Simulation summary

a-InGaZnO4 (6.9 OH/nm²), band of the antisymmetric Zn-O stretch of O bonded to Hf and two Zn (one mode per cell) at the reacting site after the step O-H* + O-HfCl3* → (O)2HfCl2* + HCl (earlier: HfCl4 binds at O-H and loses Cl as HCl), 1.2 nm² cell by r2SCAN+rVV10 (remark: such values missed their lab check in r2SCAN+rVV10; one small patch, and a learned potential made the glass; the product may have lower forms; less sure, as it couples to atoms that were held) -> wave number (harmonic) 433 1/cm, ν̃_harm with H replaced by ²H 434 1/cm
bare WC(0001), ending in W, ordered monolayer of the thiol C12H26S (R-SH → RS* + ½ H2, R = dodecyl), 5.47 molecules per nm², 2 per cell by r2SCAN+rVV10 on rev-vdW-DF2 geometries (remark: this kind of calculation missed its lab check; such changes were mostly too negative) -> work-function modification Δϕ due to the coating -2.72 eV
a Si vacancy near the interface of SiO2 on the polar faces of 4H-SiC (model 4), 1.3 Å into the 4H-SiC from interface 2, the C face, (000-1), of 4H-SiC against SiO2, at a site bonded to 4 C by HSE06 (remark: one site in one model; the defect moves or rebonds away from this site; includes a wider rearrangement of the stack; not converged with the cell's size; this method missed its lab check) -> ε(+1/-1) − E_VBM, a-SiO2 4.97 eV, EC − Et (+1/-1, a-SiO2) 2.50 eV
diamond cubic Si in Fd-3m, Zn on Si's site next to interstitial Cr, charge +1, spin 3/2, about C3v symmetry, nucleus: Si with 3 Si at 2.36 Å, 1 Zn at 2.55 Å and 1 Cr at 2.61 Å, 2.61 Å from the atom with the most spin, mean of 3 alike by DD-PBE0 on HSE06 geometries (remark: may be spin-contaminated; the isotropic part lacks core polarization) -> isotropic ²⁹Si hyperfine parameter A_iso 19.9 MHz, ²⁹Si anisotropic hyperfine parameter b (with A∥ = a + 2b) 4.59 MHz
decomposition of Co(CO)3(NO)* to Co(CO)3* + NO* on C2H5-covered Al/Co-terminated CoAl(110) at 3.3 C2H5/nm², 0.91 nm² cell by harmonic transition-state theory on rev-vdW-DF2 (remark: this method missed its lab check on clean surfaces' barriers; the barrier may be too high, as the path starts above the reactants' lowest state; the program warned about an electronic state; may be too fast, as any rise to the separated fragments isn't counted) -> log10(k1/s⁻¹), forward step, T = 200 °C 4.9, log10(k1/s⁻¹), forward step, T = 300 °C 6.5, log10(k1/s⁻¹), forward step, T = 400 °C 7.5, log10 of the probability of reaction per impinging gas molecule at 300 °C, provided the layer does not block it 0.0
uncovered (111) face of CoSi2 with a terminal silicon–cobalt–silicon trilayer, I atom (in HfI3; bonded to Hf) of reacted HfI4 (split into HfI3 (on Co and Si) and I (on Co and Si)), coverage 0.91 per nm² by r2SCAN+rVV10 (remark: other products may be lower) -> I-Hf bond distance 2.74 Å, vertical position with respect to the top non-H surface atom prior to adsorption 3.5 Å
amorphous oxide with a metal composition of In:Ga:Zn = 1:1:2, O atom (bonded to 1 In and 2 Ga; 3.18 Å from the defect) at an O vacancy (charge 0; the missing O was bonded to 1 Ga and 2 Zn; nearest metals Zn at 1.6 Å, Ga at 1.6 Å, Zn at 2.1 Å, Zn at 3.3 Å and Ga at 3.3 Å) by HSE06 on r2SCAN geometries (remark: such values missed their lab check; a learned potential made the glass; includes a lasting rearrangement of the glass) -> C_Q (e²qQ/h) of ¹⁷O 6.15 MHz
Zr single atom on pristine InSe monolayer, free-standing by r2SCAN+rVV10 (remark: this method missed its lab check; a lower state that displaces an atom of the sheet isn't counted) -> binding energy at the most stable site, relative to the free atom (positive = bound) 3.58 eV, ΔE at the most stable site vs. bulk Zr 2.38 eV
SiH2Cl2 adsorbed on Si-terminated NbSi2(10-12) precovered with 3.9 N(CH3)2 per nm², 1.53 nm² cell by r2SCAN+rVV10//rev-vdW-DF2 (remark: the same calculation in rev-vdW-DF2 missed its lab check on clean surfaces; an adsorbed state may be short-lived; it may split as it lands; it binds differently on the clean surface) -> ΔE_ads relative to the clean surface (positive = weaker adsorption) 0.56 eV
polar orthorhombic (Pca21) Hf0.5Zr0.5O2 with Mg on 6.25% of the cation sites and compensating vacancies on 3.12% of the O sites, clamped to the polar phase's (111) plane at -2% biaxial strain, in its own lowest orientation, one quasi-random Hf15Zr15Mg2O62 cell by HSE06 on r2SCAN+rVV10 geometries (remark: not checked against measurements) -> calculated E_gap (counting any defect levels) 5.41 eV
aqueous [Hf(C6H5O3)(OH)5]²⁻, octahedral, singlet, ligand bound by 1 phenolic O; ligand, in any protonation state: maltolate by B3LYP-D4/C-PCM with no outer waters -> highest harmonic vibrational frequency 3841 1/cm
zincite (ZnO), (S_O–Va_Zn) defect complex, charge +1, spin 1/2, about C1 symmetry, nucleus: O with 4 Zn at 1.93 to 2.01 Å, 3.7 Å from the atom with the most spin by r2SCAN on HSE06 geometries -> ¹⁷O quadrupolar coupling constant CQ -0.89 MHz, spin-up minus spin-down electron count in the atom's Voronoi cell 0.024 electrons